compound  system  functional  remark  lowest formation energy plus long-range migration barrier (charge +2) [eV]
an O vacancy in amorphous InGaZnO4 (cooled at 270 K/ps)  mean over samples, Fermi level at the conduction band minimum, against ½O2  hybrid DFT (HSE06)  a learned potential made the glass; not checked against measurements  3.59